Simulation summary

* orthorhombic CoPtFeMn in #44, -1.2% uniaxial deformation along [100]: SevenNet-l3i5 (machine-learned potential) E_strain -0.156 meV per atom, σ (uniaxial, tension positive) 0.332 GPa
* tetragonal RuSr₂O₄ in #139, pressure: 15 GPa: revTPSS electronic density of states near the Fermi level (within about 0.2 eV) 0.433 states/eV per atom
* SrN6 in P21/m: DFT (PBEsol) Voigt–Reuss–Hill shear modulus 16.13 GPa, polycrystalline Young's modulus (Hill) 43.18 GPa, ν_VRH 0.339, isotropic aggregate V_P 4.770 km s⁻¹, transverse sound velocity v_t of the polycrystalline aggregate 2.356 km s⁻¹
* tetragonal CrO in #131, -0.8% isotropic strain within the (001) plane: SCAN0 calculated bandgap energy 4.41 eV